First-principles data

| Compound | System | Method | Remark | Kinetic energy of the GaF2 along the normal (at 11.8 fs) [eV] | Kinetic energy of the GaF2 along the normal (at 23.8 fs) [eV] | Kinetic energy of the GaF2 along the normal (at 38.8 fs) [eV] | Kinetic energy of the GaF2 along the normal (at 56.8 fs) [eV] | Kinetic energy of the GaF2 along the normal (at 82.3 fs) [eV] | Kinetic energy of the GaF2 along the normal (at 113.8 fs) [eV] |
|---|---|---|---|---|---|---|---|---|---|
| rearranged form of amorphous InGaZnO4 with OH, then modified (added HF: 6.9 per nm²) | recoil ejection of GaF2 from the surface, kick along the outward normal to the group GaF2 as a whole, which has 2 Ga-O bonds to the surface and whose Ga lies 1.08 Å below the highest atom, 1.16 nm² cell at 0 K, one trajectory after a recoil of 11.92 eV | r2SCAN molecular dynamics | a learned potential made the glass | 10.34 | 7.87 | 5.26 | 3.09 | 1.59 | 1.15 |